{"compound": "fluorite-type AuAl2", "system": "+1.6% isotropic strain within the (110) plane", "method": "EAM (force field)", "lowest optical phonon at the zone centre (negative if imaginary) [cm⁻¹]": 174.6}
{"compound": "ScAlN2", "space_group": "P-4m2, tetragonal", "method": "GGA-PBE", "hole mass (harmonic mean over directions) [m_e]": 1.886}